r2SCAN on r2SCAN+rVV10 geometries predicts that a C atom (bonded to N and 3 C) of intact adsorbed Ta(NtBu)(NEt2)3 on OH-terminated amorphous Al2O3 (7.2 OH nm⁻²) (areal coverage of 0.45 per square nanometer) (remark: one small patch, and a learned potential made the glass; the surface is metastable, as it has a lower form; at best metastable, as a reacted form is lower) has a Bader charge on C in the ground state of 0.46 e, a final-state partial charge on C from Bader analysis, including the charge of the core hole of -0.65 e and a screening electrons gained by the adsorbate with the core hole (Bader count, which overstates charge transfer) of 0.07. G0W0 from r2SCAN + r2SCAN relaxation energies gives Bi substituting for Li in ferroelectric lithium tantalate in R3c, No. 161 (remark: spin-orbit coupling matters here, and is left out; an unsure finite-size correction; the host's gap is unsure; not converged with the cell's size; not checked against measurements) a (+4/+2) transition level above the valence band of 1.67 eV. rev-vdW-DF2 gives the reaction Al(dmap)I2* → AlI2* + dmap* on Al/Cu-terminated θ-CuAl2(101) (dmap: 1-dimethylamino-2-propoxide) (remark: this method puts whole depositions too far uphill) a ΔE_rxn (species adsorbed separately) of 0.08 eV. r2SCAN predicts that a defect pair of Mg substituting for Hf and a vacancy on the O sublattice in monoclinic hafnium oxide (at the O site with 3 Hf neighbors (average distance 2.08 Å), spin moment 1 μB in the +1 charge state and 0 μB in the 0 charge state) (remark: one charge is never the lowest (negative U); from an extrapolated curve; such values missed their lab check) has a structural relaxation energy of the q = +1 state from the atomic positions of the q = 0 state of 1.00 eV and an electron–phonon coupling strength (Huang–Rhys factor) in charge state +1, from the geometry of charge state 0 of 33. optB86b-vdW on r2SCAN geometries gives vacancy-mediated migration of Mn in AlMo3 in Pm-3n, No. 223 (occupying the Mo lattice site, associated with a missing Mo atom) (remark: not checked against measurements; an upper bound; activation energies built on it missed their lab check) a diffusion barrier along [010] of 2.87 eV, an Em (3D), upper bound of 2.87 eV and a peak energy of the highest impurity–vacancy exchange step, measured from the most strongly bound impurity–vacancy pair of 2.35 eV. DD-r2SCAN predicts that Mo on Ga's site in zinc-blende GaAs in F-43m (net spin 2 μB at charge +1 and 1 μB at charge 0) (remark: the spin is unsure; such values missed their lab check) has a structural relaxation energy of the q = +1 state from the atomic positions of the q = 0 state of 0.07 eV, an electron–phonon coupling strength (Huang–Rhys factor) in charge state +1, from the geometry of charge state 0 of 3.3, an effective phonon energy ħΩ in charge state +1, along the +1/0 configuration coordinate of 20 meV, a structural relaxation energy of the q = 0 state from the atomic positions of the q = +1 state of 0.07 eV, an electron–phonon coupling strength (Huang–Rhys factor) in charge state 0, from the geometry of charge state +1 of 3.3 and an effective phonon energy ħΩ in charge state 0, along the +1/0 configuration coordinate of 20 meV. HSE06 on r2SCAN geometries gives an In atom (bonded to 5 O; 3.87 Å from the defect) at an O vacancy holding one H (charge +1; as H on metal; the missing O was bonded to 3 In; nearest metals In at 1.9 Å, In at 2.0 Å, In at 2.1 Å, In at 3.6 Å and In at 3.7 Å) in amorphous In-Zn oxide (In:Zn = 5:1) (remark: such values missed their lab check, which had only other elements; a learned potential made the glass; the sign means little, as η is near 1) a ¹¹⁵In C_Q of 130 MHz. r2SCAN predicts that B on Mg's site next to a vacancy of Mg in MgO in Fm-3m (charge -1, Cs symmetry, local vibrational mode: the 4th highest of 4) (remark: may lie within the host's longitudinal optical band) has a fraction of the mode's kinetic energy localized on the defect's B atom of 0.53, a modal KE fraction (O neighbour, 1.46 Å from defect B) of 0.13, a fraction of the mode's kinetic energy on an O atom 1.39 Å from the defect's B (larger fraction of 2 such atoms) of 0.07, a kinetic energy distribution (KED) fraction for the more weakly contributing of 2 O atoms located 1.39 Å from the defect B of 0.07 and a tilt of the defect B atom's oscillation direction away from ⟨111⟩ of 6 degrees. optB86b-vdW on r2SCAN geometries gives vacancy-mediated migration of Rh in platinum dialuminide in Fm-3m, No. 225 (Al-site species + V_Al pair, chemical-potential range cut off by elemental precipitation or spontaneous vacancies, stability against other compounds not imposed) (remark: the same calculation in r2SCAN missed its lab check; diffusion in real samples may be far faster) a Q with thermal equilibrium vacancies (Pt-rich limit) of 2.08 eV and a Q with thermal equilibrium vacancies (Al-rich limit) of 3.41 eV. HSE06 on r2SCAN geometries gives 4H-SiC (P63mc) at a substitutional Ti doping level of 7.6×10²⁰/cm³ (1.56% of C lattice sites) (r2SCAN cell dimensions of the dopant-free crystal, periodic neutral dopants, k site 4-fold coordinated by Si, local point group m, spin-orbit effects excluded) (remark: not checked against measurements; other states lie between the host-like edges) a computed E_LUMO − E_HOMO of the doped cell over the sampled k-points of 1.305 eV. rev-vdW-DF2 gives RhCp adsorbed on Si-terminated MnP-type RhSi(011) (axes b < a < c) precovered with 15.2 Si per nm² (periodic surface cell of 1.58 square nanometres) (remark: this method missed its lab check on clean surfaces) an E_f [reference phases: Rh(s), CH4(g), H2(g)] of 4.32 eV and an adsorption energy relative to that on the clean surface (positive = destabilized) of -0.13 eV. PBEsol on r2SCAN geometries predicts that vacancy-mediated migration of Cu in AlOs in Pm-3m, No. 221 (occupying the Os lattice site, associated with a missing Os atom) (remark: not checked against measurements; an upper bound; activation energies built on it missed their lab check) has a migration barrier in all three dimensions of 3.15 eV and a peak energy of the highest impurity–vacancy exchange step, measured from the most strongly bound impurity–vacancy pair of 2.06 eV. RPBE predicts that Pt-vacancy-assisted migration of Pt-site Au in platinum (path: the lowest for long-range travel) (remark: a rival form or path lies close; the same calculation in PBEsol missed its lab check) has a migration volume (positive if pressure raises the barrier) of 2.8 Å3, a biaxial strain sensitivity of the activation energy for migration, (111) plane, tension positive, signed minimum over orientations of -52 meV/%, a strain derivative of the migration barrier for biaxial strain in the (111) plane (tensile positive), maximum over orientations of -8 meV/%, a smallest signed change in migration barrier per unit tensile strain over all orientations, uniaxial stress along [100] of -81 meV/% and a largest (most positive) strain coefficient of the migration energy among orientations, under uniaxial tension along [100] of 40 meV/%. r2SCAN with half a core hole predicts that an O atom (of a hydroxyl; neighbours Ga at 2.15 Å (which has 5 O), In at 2.16 Å (5 O), In at 2.35 Å (6 O); H at 0.979 Å; 0.98 Å from the defect) at interstitial H (charge +1; as a hydroxyl; nearest metals Ga at 2.5 Å, In at 2.6 Å, In at 2.9 Å, Ga at 3.1 Å and Ga at 3.2 Å) in a-InGaO (In:Ga = 1:1) (1 eV broadening applied, energy calibrant: measured ZnO peak) (remark: not checked against measurements; a learned potential made the glass) has an oxygen K-edge photoabsorption cross section at peak 1 of 3 of 0.73 Mb, a σ_abs at O K-edge peak 2 of 3 of 0.99 Mb and a peak absorption cross section σ_peak at the oxygen K edge (3rd peak out of 3) of 1.39 Mb. harmonic transition-state theory on RPBE//rev-vdW-DF2 predicts that the elementary step BH3* → BH2* + H* on the Ru(10-15) surface precovered by 2.4 Me-amd nm⁻² (1.69 nm² cell, Me-amd: N,N'-dimethylacetamidinate) (remark: any barrier to entering the layer is left out) has a log₁₀ of the reaction probability per gas-surface collision at 300 °C, without blocking by the layer of 0.0. r2SCAN-D4//ωB97X-D3(BJ) predicts that the entrance complex for the Ti(CH2)Cl3 + H2O abstraction channel of the gas-phase Ti(CH3)Cl3 + OH reaction (in the doublet electronic state) (remark: not checked against measurements) has a ΔH_298 with respect to the isolated reactants of -98.3 kJ mol⁻¹. r2SCAN predicts that a Ga atom (bonded to 5 O; 2.80 Å from the defect) at interstitial H (charge +1; as a hydroxyl; nearest metals Ga at 2.5 Å, Ga at 2.5 Å, Ga at 2.6 Å, Ga at 2.8 Å and Ga at 2.8 Å) in amorphous Ga2O3 (remark: not checked against measurements; a learned potential made the glass; without the cell's charged background, about 0.2 eV higher per unit of positive charge; with the core hole its sign may differ) has an initial-state ΔBE(Ga 1s) vs. the Ga mean in the defect-free film of -0.24 eV and an initial-state Ga 1s core-level binding energy shift relative to the same atom in the defect-free structure of -0.04 eV. B3LYP-D4/C-PCM gives the third transition state in the aqueous cleavage of the Si-N bond of Si(NH2)2-NH in the ring Si(NH2)2NH(SiH2NH)3 (a cluster model of silicon nitride) by water (helped by H3PO4) (3 further explicit waters, etchant at 1 mol/L, associative path; at this point: Si-O forms) a Si(central)–N(leaving) bond length of 1.757 Å, an imaginary frequency (absolute value) of 79 cm^-1, a Si···O distance for the bond being formed of 2.643 Å and an angle θ between the incipient bond and the bond to the leaving group (LG) of 79 degrees. HSE06 predicts that a defect pair of Zn on a lattice site and a Cr interstitial in silicon (charge 0, spin 2, about Cs symmetry, nucleus: Si with 4 Si at 2.33 to 2.41 Å and 1 Cr at 2.55 Å, 2.55 Å from the atom with the most spin) (remark: the isotropic part lacks core polarization) has an isotropic ²⁹Si hyperfine parameter A_iso of 9.75 MHz and a ²⁹Si anisotropic HFCC A_aniso (A∥ = A_iso + 2A_aniso) of 0.70 MHz. r2SCAN predicts that volume diffusion of silver in copper (remark: this method missed its lab check) has an activation energy for migration of the Ag–vacancy pair on Cu sites of 0.80 eV. RPBE on rescaled r2SCAN geometries gives a free-standing 0.76 nm thick (10-10) film of Ti in P63/mmc (6 atomic layers, both faces Ti-terminated and cut 0.85 Å above the next layer, 300 K, current along [0001]) (remark: not checked against measurements; a lower magnetic state may have been missed; the relaxation wasn't fully converged; functionals differ widely on its moments) a width-normalised ballistic conductance for a chemical potential shift of -0.2 eV of 3.98 G₀/nm, a width-normalised ballistic conductance for a chemical potential shift of -0.1 eV of 5.17 G₀/nm, a width-normalised ballistic conductance for a chemical potential shift of +0.1 eV of 7.50 G₀/nm and a width-normalised ballistic conductance for a chemical potential shift of +0.2 eV of 8.38 G₀/nm. HSE06 on r2SCAN geometries gives a Zn atom (bonded to 5 O; 2.62 Å from the defect) at interstitial H (charge +1; as a hydroxyl; nearest metals Ga at 2.4 Å, Zn at 2.6 Å, Zn at 2.7 Å, In at 2.7 Å and Ga at 3.0 Å) in a-In–Ga–Zn–O with cation ratio In:Ga:Zn = 2:1:3 (remark: such values missed their lab check; a learned potential made the glass; the sign means little, as η is near 1) a nuclear quadrupole coupling constant C_Q of ⁶⁷Zn of -22.2 MHz. vdW-DF2 gives Si2Cl6 adsorbate on the unpassivated Ta-terminated θ-TaN(0001) surface (molecular adsorption, coverage 1.12 nm⁻²) (remark: the same calculation in r2SCAN+rVV10 missed its lab check; the surface is metastable, as it has a lower form; at best metastable, as a reacted form is lower in r2SCAN+rVV10) an Ead (negative values indicate attraction to the surface) of -0.37 eV. HSE06 on r2SCAN+rVV10 geometries predicts that cation–anion co-doped tetragonal Hf0.5Zr0.5O2 (P42/nmc) with La on 6.25% of cation sites and Cl on 3.12% of anion sites (0 GPa, Hf15Zr15La2O62Cl2 quasirandom supercell, single configuration) (remark: not checked against measurements; the tetragonal cell is distorted, and is tetragonal only on average) has a highest occupied state relative to that of the ferroelectric Pca2_1 phase (anion alignment) of 0.04 eV and a CBM relative to the polar Pca21 phase's CBM, anion-aligned of 0.03 eV.